[r2SCAN-D4//ωB97X-D3(BJ)] gas-phase proton-transfer reaction WOF₄ + CH₃SH → WO(CH₃S)F₃ + HF (remark: the same calculation in ωB97M-V missed its lab check on transition metals' reaction enthalpies): heat of reaction ΔH at 298 K = 53.7 kJ mol⁻¹
[PW6B95-D3(BJ)//ωB97X-D3(BJ)] gas-phase proton-transfer reaction AlH₂(C₂H₅) + H₂ → AlH₃ + C₂H₆: heat of reaction ΔH at 298 K = -23.2 kJ mol⁻¹
[rev-vdW-DF2//PBE0-D3(BJ)] the gas-phase reaction CH3CH2NH2 → C2H4 + NH3: ΔH_rxn at 298 K = 61.7 kJ mol⁻¹
[r2SCAN-D4//ωB97X-D3(BJ)] vapor-phase conversion of WBr₅ to W(CH₃N(CH₃)NH)Br₄ by protonolysis with (CH₃)₂NNH₂ (byproduct HBr) (remark: the same calculation in ωB97M-V missed its lab check on transition metals' reaction enthalpies; strong spin-orbit coupling is left out): heat of reaction ΔH at 298 K = -49.2 kJ mol⁻¹